DFT results

* CsCl-type magnesium monoxide, at 8 GPa: LMBJ mean electron mass 0.39 electron masses
* C5H6N2S5 (space group No. 2): r2SCAN+D3(BJ) mean electron mass 1.27 electron masses
* Se1 Te2 Zn3 (space group No. 21), +1.5% biaxial strain in the (001) plane, other dimensions held: HLE17 mean electron mass 0.08 electron masses
* La2SnBr2 (space group P-3m1): r2SCAN+D3(BJ) mean electron mass 0.33 electron masses